DFT results

[r²SCAN on HSE06 geometries] MgO, hydrogen in an interstitial position complexed with a magnesium vacancy, charge +1, spin 1, about Cs symmetry, nucleus: Mg with 6 O at 2.00 to 2.23 Å, 4.81 Å from the atom with the most spin (remark: HSE06, which gave the structure, may spread the hole too far; the isotropic part lacks core polarization): ²⁵Mg isotropic hyperfine coupling constant = 2.06 MHz, ²⁵Mg axial hyperfine parameter b (A∥ = a + 2b) = -0.27 MHz